First-principles data

Cu2ZnSnS4 [I-4], Y substituting for Sn, 1 in 4 / AM05 / energy of substitution: -2.95 eV